Relaxed structures from a DFT study of a free-standing 0.6 nm diameter [110] nanowire of TaC (Fm-3m); 8 atoms per repeat

They can include metastable forms, forms that only their symmetry keeps from distorting, and reference structures, such as a clean host or a free molecule. Many lattices were held, and may come from another functional.

A wire (4 C and 4 Ta atoms), relaxed in PBEsol:
8
Lattice="3.1587 0 0 0 16.2 0 0 -8.1 14.0296" pbc="T F F"
C 1.579 4.504 4.676
Ta 0 3.685 5.766
Ta 1.579 6.105 5.767
C 1.579 2.599 7.025
C 0 5.501 7.005
Ta 0 1.995 8.263
Ta 1.579 4.415 8.264
C 0 3.596 9.353

A wire (4 C and 4 Ta atoms), relaxed in r2SCAN:
8
Lattice="3.1587 0 0 0 16.2 0 0 -8.1 14.0296" pbc="T F F"
C 1.579 4.52 4.664
Ta 1.579 6.121 5.746
Ta 0 3.681 5.755
C 1.579 2.61 7.031
C 0 5.49 6.999
Ta 0 1.979 8.283
Ta 1.579 4.419 8.275
C 0 3.58 9.365
